First-principles data

compound & symmetry & system & functional & remark & result \\
\hline
SiClI$_{2}$* → SiClI* + I* on Co/Si-terminated CoSi(100) & - & - & rev-vdW-DF2 & - & Si–I distance in the transition state, breaking bond 4.30 angstrom; ν‡ (magnitude of the imaginary frequency, fixed slab) 17 1/cm; net QTAIM charge on the adsorbate in the transition state -0.14 e; zero-point vibrational energy correction to the forward reaction barrier 0.00 eV \\
fluorinated MgO(111), with 13.1 bridging F per nm² & - & 0.92 nm² cell & HSE06//r²SCAN+rVV10 & - & valence-band maximum (VBM) of the upper half-slab on the absolute vacuum scale -8.96 eV; conduction band edge of the slab's upper half on the absolute (vacuum) scale -1.81 eV \\
surface step CH$_{3}$CH$_{2}$C(ads) → CH$_{3}$CHC(ads) + H(ads) on CsCl-structured RuSi(110) with mixed Ru/Si termination & - & - & rev-vdW-DF2 & - & C–H distance in the transition state, breaking bond 1.83 angstrom; ν‡ (magnitude of the imaginary frequency, fixed slab) 453 1/cm; net QTAIM charge on the adsorbate in the transition state -1.00 e; zero-point vibrational energy correction to the forward reaction barrier -0.14 eV \\
amorphous InGaZnO4 with 6.9 OH per nm² & - & surface Zn atom (bonded to 4 O; 2.6 Å below the adsorbate-free surface's top heavy atom) beside the adsorbed product of the step O-H* + O-HfCl3* → (O)2HfCl2* + HCl (earlier: HfCl4 binds at O-H and loses Cl as HCl), coverage 0.86 per nm² & PBEsol ΔSCF on r²SCAN+rVV10 geometries & its lab check passed, but had no case like this; one small patch, and a learned potential made the glass; the surface is metastable, as it has a lower form; the product may have lower forms & ΔE$_{B}$(Zn 2p3/2) relative to the substrate line 0.19 eV \\
Cr$_{2}$B & I4/mcm & geometry optimized at the r²SCAN level & HSE & the lattice has imaginary phonons at 295 K in one or more functionals & (ρ₀λ)_a, constant mean free path 19.4 ×10⁻¹⁶ Ω m²; c-axis ρ₀λ figure of merit in the constant-mean-free-path approximation 6.36 ×10⁻¹⁶ Ω m²; resistivity × mean free path (constant MFP, based on direction-averaged conductivity) 11.5 ×10⁻¹⁶ Ω m² \\
HfI4 adsorbed on hydroxylated α-Al2O3(0001), with 15.3 bridging OH per nm² & - & coverage 0.73 per nm², intact & RPBE-D3//r²SCAN+rVV10 & not checked against measurements & adsorption energy (negative if bound) -2.45 eV \\
Si$_{0.5}$Ge$_{0.5}$(100)-(2×1) slab with one H adsorbed on each atom of the surface dimers & - & reaction Si-H* + SiH4 → Si-SiH3* + H2, A = 1.22 nm² per cell & r²SCAN+rVV10 & one random arrangement of the alloy; other bonds change too & length of the new Si-Si bond in the product 2.33 Å \\
surface reaction AlBrCl3* → AlCl3* + Br* on the Al-terminated γ-TiAl(110) surface & - & - & optB88-vdW//rev-vdW-DF2 & the same calculation in rev-vdW-DF2 missed its lab check & activation energy (E$_{a}$) relative to the adsorbed reactant state 0.79 eV \\
free-electron attachment to vapor-phase FSO$_{3}$H releasing one oxygen atom and leaving HOSFO⁻ as a loosely bound adduct of its fragments & - & parent molecule: fluorosulfonic acid & CCSD(T)//ωB97X-D3(BJ) & not checked against measurements & thermodynamic threshold energy at 0 K 2.16 eV \\
gaseous TiCl3(NCO)⁻ & - & doublet, anion of: trichloro(isocyanato)titanium & ωB97X-D3(BJ) & - & zero-point energy 0.451 eV; harmonic wavenumber of the lowest-frequency vibration 18 1/cm; highest vibrational frequency in the harmonic approximation 2321 1/cm \\
α-PbO$_{2}$-type TiO$_{2}$ with 4 Zr substituted for Ti per 8 formula units & - & 1 SQS cell, stress = 0 & r²SCAN+rVV10 & this method missed its lab check; the α-PbO2-type cell is partly reconstructed; these methods wrongly put other TiO2 phases below rutile; the α-PbO2-type cell's phonons weren't tested & total-energy difference (this phase minus rutile) -113.0 meV per formula unit \\
reaction Ru(cymene)(chd)* + O* → Ru(cyclo[C(C(CH3)2)CHCHC(CH3)CHCH])(chd)* + OH* on Ru(10-11) & - & chd: 1,3-cyclohexadiene, cymene: p-cymene & optB88-vdW//rev-vdW-DF2 & this method puts whole depositions too far uphill & reaction energy E$_{rxn}$, non-interacting separate adsorbates -2.25 eV \\
amorphous indium-zinc oxide (1:1 In:Zn) & - & O atom (bonded to 2 In and 2 Zn at 1.97 to 2.18 Å), quenched sample no. 1, free of defects & HSE06 on r²SCAN geometries & such values missed their lab check; a learned potential made the glass & ¹⁷O C_Q -1.30 MHz \\
amorphous Ga2O3 & - & O atom (bonded to 3 Ga; 2.69 Å from the defect) at an O vacancy (charge +2; the missing O was bonded to 4 Ga; nearest metals Ga at 2.1 Å, Ga at 2.2 Å, Ga at 2.3 Å, Ga at 2.4 Å and Ga at 3.3 Å) & HSE06 on r²SCAN geometries & such values missed their lab check; a learned potential made the glass & ¹⁷O C_Q 6.66 MHz \\
clean Si0.75Ge0.25(001)-2×1 & - & band of the Si-H stretch of SiH bonded to Ge and two Si (one mode per cell) at the reacting site after the step SiH2Cl2(g) → SiHCl2* + H* (at the two atoms of one dimer (bare Si and bare Si)), in-plane cell area of 2.4 nm² & rev-vdW-DF2 & the product may have lower forms & mean internuclear distance r of the bonds taking part in the stretch 1.506 angstrom \\
gas-phase reaction Cu(iPr-amd) → CuH + CH3CH(CH3)NC(CH3)NC(CH3)CH3 & - & iPr-amd: N,N'-diisopropylacetamidinate & PBE0-D3(BJ) & - & size of the transition state's single imaginary frequency 750 1/cm; C–H distance in the transition state, breaking bond 1.65 angstrom; Cu–N distance in the transition state, breaking bond 2.603 angstrom; Cu–H distance in the transition state, forming bond 1.514 angstrom \\